DFT results

Calculations on ZrSiS (space group P4/nmm) with r2SCAN, for the best-conducting or the mean polarisation yield a lowest plasmon resonance energy (max-conductivity or avg. polarization) of 19.93 eV.